Computed values

At the r2SCAN+rVV10 level, RbAlGe2O6 in Cmcm, orthorhombic shows a mass per unit volume of 4.17 g/cc, an energy relative to competing phases of 40 meV/atom and a crystal binding energy relative to isolated atoms of 5.26 eV/atom. According to r2SCAN, LiGa2S2Br in P3m1, trigonal has a mass per unit volume of 3.59 g/cc, an energy relative to competing phases of 85 meV/atom and a crystal binding energy relative to isolated atoms of 3.43 eV/atom. At the GW (G₀W₀@r2SCAN) level, Li2SiAs2 in P2_12_12_1, orthorhombic (start: r²SCAN) shows a calculated band-gap energy of 2.3 eV. According to r2SCAN, rubidium titanium hydride (RbTiH4) in P4/mmm, tetragonal has a formation energy of -0.1 eV/atom. At the r2SCAN level, tungsten rhenium boride (WRe2B) in Cmcm, orthorhombic shows a shear modulus μ of 193 GPa and an elastic modulus of 494 GPa. At the r2SCAN level, copper(II) orthoarsenate (Cu3(AsO4)2) in P-1, triclinic shows an O2 release energy of 3.05 eV per molecule and a first-stage gravimetric O2 release capacity of 13.7 %. At the r2SCAN level, M-YTaO4 in C2/c shows a mass per unit volume of 7.53 g/cc and an energy relative to competing phases of -60 meV/atom. As measured, YTaO4 (phase not stated) has a density of 7.5 g/cm³ (Nb-activated phosphor). According to HSE06, LiAg2FeF6 in Fm-3m has a calculated band-gap energy of 4.3 eV. At the r2SCAN+rVV10 level, rubidium molybdenum bromide (RbMo2Br7) in C2, monoclinic shows a net magnetization of 0.0 μB per atom. At the r2SCAN level, intermetallic Gd6PtAg2 in P-62m, hexagonal shows a formation energy of -0.4 eV/atom. At the r2SCAN+U, with Eu²⁺ and U = 5 eV level, CaEu3Si2O8 in P-3m1 shows a bottom of the unoccupied 4f states (r2SCAN+U) of 12.4 eV and a top of the occupied 4f states (r2SCAN+U) of 1.9 eV. According to rev-vdW-DF2, RbHSO3 in R3m, rhombohedral has a formation energy of -1.5 eV/atom.